Simulation summary

With r²SCAN on HSE06 geometries, we obtain for C on O's site next to Si on Al's site in α-Al2O3 [R-3c] (charge +1, spin 1, about C1 symmetry, nucleus: C with 1 Si at 1.83 Å and 3 Al at 2.00 to 2.18 Å, part of the defect and with the most spin) (remark: in a test radical the isotropic part was over 25% off the all-electron value) an isotropic ¹³C hyperfine coupling constant of 84.6 MHz and a b(¹³C) (where A∥ = a + 2b) of -35.5 MHz. Calculations on the abstraction reaction SiH(CH3)3 + Cl → SiH(CH2)(CH3)2 + HCl in the gas phase with transition-state theory with Eckart tunneling on ωB97M-V//ωB97X-D3(BJ) yield a log₁₀ of the second-order rate constant (cm³ molecule⁻¹ s⁻¹) in the infinite-pressure limit at 100 °C of -10.3, a log₁₀ of the second-order rate constant (cm³ molecule⁻¹ s⁻¹) in the infinite-pressure limit at 200 °C of -10.5, a log₁₀ of the second-order rate constant (cm³ molecule⁻¹ s⁻¹) in the infinite-pressure limit at 300 °C of -10.7 and a log₁₀ of the second-order rate constant (cm³ molecule⁻¹ s⁻¹) in the infinite-pressure limit at 400 °C of -10.7. With LAK ΔSCF on r²SCAN geometries, we obtain for amorphous In-Ga-Zn-O (In:Ga:Zn = 1:3:6) (quenched structure 8, no defects) (remark: such values missed their lab check; a learned potential made the glass) an offset of the average oxygen 1s minus indium 3d binding-energy difference from the crystalline In2O3 value of 0.27 eV, a change in mean [BE(O 1s) − BE(Ga 2p)] vs. crystalline β-Ga2O3 of -0.21 eV and an offset of the average oxygen 1s minus zinc 2p binding-energy difference from the crystalline ZnO value of -0.28 eV. With r2SCAN, we obtain for La_Hf-Sn_Hf in monoclinic hafnia [P21/c] (most stable configuration of each charge state) (remark: not checked against measurements) a relaxation volume in charge state 0 of 15.4 Å³. With r2SCAN, we obtain for Si_Ga-Zn_Ga in hexagonal gallium nitride (charge 0, C1 symmetry, local vibrational mode: the 2nd highest of 8, mainly a stretch of N-Si) (remark: may lie within the host's longitudinal optical band) a harmonic vibrational wavenumber of 769 1/cm, a harmonic LVM frequency ω with ³⁰Si instead of ²⁸Si as the defect Si atom of 763 1/cm and a ν̃_harm (¹⁴N → ¹⁵N at an N 1.79 Å from the defect Si) of 755 1/cm. Calculations on an O atom (bonded to 1 In, 1 Ga and 1 Zn; 3.26 Å from the defect) at an O vacancy holding one H (charge +1; as H on metal; the missing O was bonded to 1 In, 1 Ga and 1 Zn; nearest metals Ga at 1.8 Å, Zn at 1.9 Å, In at 2.3 Å, Ga at 3.2 Å and Ga at 3.5 Å) in amorphous In-Ga-Zn oxide (In:Ga:Zn = 3:2:1) with r2SCAN (remark: such values missed their lab check; a learned potential made the glass) yield a C_Q(¹⁷O) of 3.86 MHz and an asymmetry ηQ of the quadrupole coupling tensor of 0.87. With LAK on r²SCAN geometries, we obtain for an In atom (with a share of the trapped electrons; neighbours O at 2.20, 2.22, 2.23 and 2.25 Å; nearest metal In at 2.91 Å; 1.82 Å from the defect) at an O vacancy with one H 2.5 Å away (charge -1; as H on metal; the missing O was bonded to 2 In, 1 Ga and 1 Zn; the metals nearest to the vacant site are In at 1.8 Å, In at 1.9 Å, In at 2.7 Å, In at 3.3 Å and Ga at 3.6 Å) in amorphous In-Ga-Zn-O (In:Ga:Zn = 5:1:3) (remark: such values missed their lab check, which had only other elements; a learned potential made the glass; it may ionize in a larger cell; metals trap two of the electrons, and in HSE06 such forms are almost never as stable as charge +1) a ¹¹⁵In quadrupolar coupling constant C_Q of 242 MHz and an asymmetry ηQ of the quadrupole coupling tensor of 0.72. Calculations on Ni_Si in 3C-silicon carbide [F-43m] (3C, charge state +1, S = 1/2, approx. C_3v symmetry) with PBEsol on HSE06 geometries yield a net unpaired spin on all carbon atoms combined of 0.51 electrons, a net unpaired spin on all nickel atoms combined of 0.39 electrons and a net unpaired spin on all silicon atoms combined of 0.11 electrons. With ωB97M-V//ωB97X-D3(BJ), we obtain for the reaction Zr(N(CH3)2)4(g) + Si2H6(g) → Zr(N(CH3)2)3(SiH3)(g) + SiH3N(CH3)2(g) (remark: not checked against measurements) a 298 K activation enthalpy for the singlet channel measured from the separated-reactant asymptote of 38.6 kJ mol⁻¹. With HSE06-D3(BJ)//r²SCAN+rVV10, we obtain for the reaction N-AlMe2* + H → N-AlMe(CH2)* + H2 (hydrogen abstraction by a radical; following N-H* + AlMe3 → N-AlMe2* + CH4; the grafted Al is bonded to one N and one NH2 of the surface) on AlN(10-10) terminated by Al–NH2 and N–H groups (one per surface Al and N, respectively) (0.93 nm² supercell) (remark: not checked against measurements) an adsorption energy prior to reaction (negative values indicate binding) of -0.13 eV. Calculations on C_O near the a-HfO2/a-InGaZnO4 interface (distance from interface 1 into the amorphous InGaZnO4: 6.7 Å) with TASK (remark: one site in one model; shallow levels aren't counted; includes a wider rearrangement of the stack) yield a stable charge state q at EF = EV (amorphous InGaZnO4) of 6 e and a stable charge state at the CBM of amorphous InGaZnO4 of 2 e. Calculations on perovskite BaTiO3 with 1 In substituting for Ti and 1 H interstitial per 8 formula units (lowest-energy config. found, stress σ = 0, s.g. P1) with DD-PBE0 on r²SCAN+rVV10 geometries (remark: not checked against measurements) yield a calculated energy band gap of 4.1 eV. With r²SCAN ΔSCF, we obtain for an O atom (neighbours In at 2.07 Å (which has 5 O), In at 2.12 Å (6 O), In at 2.13 Å (6 O); 2.69 Å from the defect) at interstitial H (charge -1; as H on metal; nearest metals In at 1.8 Å, Ga at 2.3 Å, In at 2.9 Å, In at 2.9 Å and In at 3.7 Å) in amorphous In-Ga-Zn-O (In:Ga:Zn = 10:1:1) (remark: not checked against measurements; a learned potential made the glass; usually not the lowest form at this charge; without the cell's charged background, about 0.2 eV higher per unit of positive charge) an O 1s XPS binding energy shift vs. the mean over O atoms in the defect-free film of -0.39 eV. Calculations on a surface O atom (bonded to Cu, and to C and Ga of the adsorbate; 1.1 Å above the adsorbate-free surface's top heavy atom) beside reacted GaMe3 (split into C2H6Ga (on O) and CH3O (with O from the slab, with no bond to the surface)) on pristine Cu2O(111) (θ = 0.81 nm⁻²) with r²SCAN on r²SCAN+rVV10 geometries (remark: another termination may be more stable; the surface is metastable, as it has a lower form; includes a rearrangement of the slab; other products may be lower) yield a ground-state Bader charge of O of -1.18 e and a Bader charge on core-ionised O, counting the hole's positive charge of -0.72 e. Calculations on N2 adsorbed on the bare (111) facet of Ni (adsorbed as the whole molecule, 1.20 per square nanometre) with vdW-DF2 (remark: the same calculation in r2SCAN+rVV10 missed its lab check) yield an Ead (negative values indicate attraction to the surface) of -0.28 eV. With r²SCAN+rVV10, we obtain for wurtzite ZnO with Li on 4.17% of the cation sites and compensating vacancies on 2.08% of the O sites (zero external stress, random alloy modelled by one Zn46Li2O47 SQS) an effective coordination number (ECN) of Zn of 3.9, a mean interatomic distance from Zn to its bonded neighbors of 1.961 Å, an effective coordination number (ECN) of Li of 3.5, a mean interatomic distance from Li to its bonded neighbors of 1.916 Å, an effective coordination number (ECN) of O of 4.0 and a mean interatomic distance from O to its bonded neighbors of 1.961 Å. With PBEsol, we obtain for Lu-doped polar orthorhombic HfO2 (Pca2₁) with Lu on 6.25% of cation sites and charge-compensating vacancies on 1.56% of O sites (on a (001) polar-phase template at -2% epitaxial strain, in its own energetically favored orientation, one Hf30Lu2O63 quasirandom configuration) (remark: not checked against measurements) a shortest pseudocubic lattice parameter of 4.928 Å, a middle pseudocubic lattice parameter of 5.131 Å and a longest edge of the pseudocubic cell of 5.258 Å. Calculations on a Cl atom (in Cl4Mo; bonded to Mo, and to Ir of the surface; Cl-Mo 2.81 Å, Cl-surface Ir 2.40 Å) of reacted MoCl5 (split into Cl4Mo (on Ir and O) and Cl (on Ir)) on Ir(111)-(2×2)-O (θ = 1/4, fcc sites) (θ = 0.98 nm⁻²) with PBEsol ΔSCF on r²SCAN+rVV10 geometries (remark: not checked against measurements; other products may be lower) yield a Cl 2p3/2 BE shift (after adding the work function of the surface without adsorbates, reference: Cl attached to H in HCl vapor) of -3.99 eV. With optB88-vdW//rev-vdW-DF2, we obtain for SiCl4 adsorbed on Si-terminated IrSi(011) (axes b < a < c) precovered with 7.6 Si per nm² (1.57 nm² cell) (remark: the same calculation in rev-vdW-DF2 missed its lab check on clean surfaces) an adsorption energy, with more negative values meaning stronger binding of -0.53 eV and an E_ads − E_ads(clean surface), positive if weaker of 0.02 eV. With PBEsol on r²SCAN geometries, we obtain for O on N's site (0.3 Å into the electrode from the electrode's outer plane; nearest its centre are O at 0.0 Å, Ti at 2.0 Å and Ti at 2.0 Å) in a stack of monoclinic HfO2(010) between TiN(001) electrodes with 7.5 more O per nm² (remark: atoms' shifts narrowly missed their lab check; one small model of the interface) a defect-induced ΔEB(Ti 2p) (initial state, one atom 2.0 Å from the defect center, lower of 2 distinct values there) of 0.04 eV, an initial-state Ti 2p core-level shift (CLS) in binding energy due to the defect for a single atom at 2.0 Å from its centre (higher in value of 2 inequivalent sites there) of 0.31 eV, a defect-induced initial-state Ti 2p binding-energy shift averaged over 2 atoms 2.3 Å from the defect center of 0.14 eV, a defect-induced initial-state O 1s binding-energy shift averaged over 2 atoms 2.7 Å from the defect center of 0.06 eV, a defect-induced initial-state N 1s binding-energy shift averaged over 2 atoms 2.8 Å from the defect center of -0.01 eV and a defect-induced N 1s XPS binding energy shift in the initial-state approximation, averaged over the 2 atoms forming the lower-valued of 2 sets located 2.9 Å from the center of the defect of 0.04 eV. Calculations on the ligand transfer O* + NbF5 → O-NbF4* + F*, which hands F to a top Sn atom (originally bonded to 5 O) on uncovered (110) surface of SnO2 in the rutile structure (1.29 nm² surface cell) with ωB97M-V//r²SCAN+rVV10 (remark: not checked against measurements; sensitive to the slab's thickness; the ligand ends on another atom) yield an energy of reaction, separated reactants to product of -3.13 eV. Calculations on the aqueous conversion of [Ba(C3H3O4)(H2O)8]⁺ (capped square antiprismatic, singlet, ligand bound by 1 carboxyl O, protonated at carboxyl O) to [Ba(C3H3O4)(H2O)6]⁺ (dodecahedral, singlet, ligand bound by 2 carboxyl O, protonated at carboxyl O) (balanced by liquid water; ligand, in any protonation state: malonate) with LC-ωPBE-D3(BJ)/SMD//B3LYP-D4 with no outer waters (remark: not checked against measurements) yield a standard Gibbs free energy change at 25 °C of -23.1 kJ mol⁻¹. With PBEsol, we obtain for random substitution of copper by rhenium in Cu (copper) [Fm-3m] (c = 12.0/100 per lattice site) an rms displacement u_rms of atoms from their lattice sites of 0.07 Å and a greatest principal strain in any simulation cell with respect to the perfect crystal of equal volume, uncertain by ≤2 points of 0.5 %. Calculations on an As dangling bond (backed by one Al, one Ga and one In) with added SH near the interface of Al2O3 on As-terminated In0.5Ga0.5As(001) (1.1 Å into the In0.5Ga0.5As from interface 1, the upper As-terminated (001) face of In0.5Ga0.5As against Al2O3) with HISS (remark: one site in one model; the site was built around H, so may be tight; a lower structure may be missing; the passivant doesn't stay bonded at the defect; the defect moves or rebonds away from this site; not checked against measurements) yield a passivation reaction energy (negative if exothermic) exchanging atoms with orthorhombic S8 and H2 molecules (Fermi level at mid-gap of In0.5Ga0.5As) of -0.84 eV and a passivation energy using H2S, liberating 1/2 H2, negative when exothermic, with EF at gap centre of In0.5Ga0.5As of -0.34 eV.